DFT results

At the r2SCAN level, hexagonal intermetallic Mg$_{2}$IrAl (P6$_{3}$/mmc) shows a reflectivity for light of wavelength 450 nm of 56 %, a reflectivity for light of wavelength 550 nm of 47 %, a reflectivity for light of wavelength 633 nm of 40 % and a reflectivity for light of wavelength 650 nm of 39 %.
According to r2SCAN, orthorhombic intermetallic MgNiPt$_{2}$ (Cmmm) has a reflectivity for light of wavelength 450 nm of 58 %, a reflectivity for light of wavelength 550 nm of 59 %, a reflectivity for light of wavelength 633 nm of 62 % and a reflectivity for light of wavelength 650 nm of 63 %.
At the r2SCAN+rVV10 level, trigonal strontium rhodium palladium antimonide (Sr$_{3}$Rh$_{2}$Pd$_{2}$Sb$_{4}$) (P$\bar{3}$m1) shows a reflectivity for light of wavelength 450 nm of 43 %, a reflectivity for light of wavelength 550 nm of 48 %, a reflectivity for light of wavelength 633 nm of 50 % and a reflectivity for light of wavelength 650 nm of 49 %.
At the r2SCAN level, Ga3Ge (Fm-3m) shows a reflectivity for light of wavelength 450 nm of 93 %, a reflectivity for light of wavelength 550 nm of 93 %, a reflectivity for light of wavelength 633 nm of 92 % and a reflectivity for light of wavelength 650 nm of 92 %.